Calculated properties

At the r2SCAN on r2SCAN+rVV10 geometries level, the reaction Si-CH3 + H2S → Si-SH + CH4 of one molecule with one Si-CH3 bond in methylated silica glass (SiCOH) with three Si atoms for every two methyl groups (simulation cell Si₂₇C₁₈O₄₅H₅₄) (averaged over 3 representative bonds) (remark: the same calculation in r2SCAN+rVV10 missed its lab check on reaction energies; the glass is a bond-switching model) shows a net reaction energy (zero at infinitely separated molecule and glass, byproduct evolved as free gas, exothermic negative) of -0.63 eV.
At the optB88-vdW//rev-vdW-DF2 level, conversion of surface-bound cyclo[CCHCHCH(O)CHCH] to cyclo[CCCHCH(O)CHCH] by O adatoms, with OH* as co-product, on Ru(10-15) (remark: not checked against measurements) shows a surface reaction energy ΔE, each adsorbate in its own cell of 0.39 eV.
At the RPBE//rev-vdW-DF2 level, the reaction CHCHCHCHCHCO* → CCHCHCHCHCO* + H* on Rh(111) (remark: not checked against measurements) shows a surface reaction energy ΔE, each adsorbate in its own cell of -0.21 eV.
At the r2SCAN+rVV10//rev-vdW-DF2 level, the reaction MoO2(acac)2* → MoO(acac)2* + O* on Mo(321) (acac: acetylacetonate) (remark: this method puts whole depositions too far uphill) shows a surface reaction energy ΔE, each adsorbate in its own cell of -2.02 eV.
According to r2SCAN+rVV10//rev-vdW-DF2, (CH₃)₃CN ligand loss from Mo((CH₃)₃CN)(NH)* to give Mo(NH)* and (CH₃)₃CN* on the Mo/N-terminated β-Mo₂N(001) surface (remark: this method puts whole depositions too far uphill; the program warned about an electronic state) has a surface reaction energy ΔE, each adsorbate in its own cell of 1.37 eV.
According to r2SCAN+rVV10//rev-vdW-DF2, the reaction BBB* → B2* + B* on Al/Ni-terminated NiAl(110) (remark: not checked against measurements; the surface itself rearranges) has a surface reaction energy ΔE, each adsorbate in its own cell of 0.01 eV.
At the r2SCAN+rVV10//rev-vdW-DF2 level, the reaction AlCpI* → AlI* + (Cp)* on Al/Ir-terminated IrAl(110) (remark: this method puts whole depositions too far uphill) shows a surface reaction energy ΔE, each adsorbate in its own cell of 0.35 eV.
At the HSE06-D3(BJ)//r2SCAN+rVV10 level, the reaction C3H9OSi* + H2 → C3H10OSi + H* at a full inhibitor layer of (dimethylamino)trimethylsilane (bound by SiMe3(NMe2) + H* → SiC3H9* + C2H7N; 3.0 per nm²) on hydroxylated monoclinic ZrO₂(-111) facet bearing 4.5 bridging OH groups per square nanometer (cell footprint 1.33 nm²) (remark: r2SCAN+rVV10 missed its lab check on layers' densities and losses) shows an E(adsorbed products) − E(separated reactants) of 0.93 eV, a reaction energy from the separated reactants to the separated products of 2.17 eV and a desorption energy of the gaseous by-product of 1.24 eV.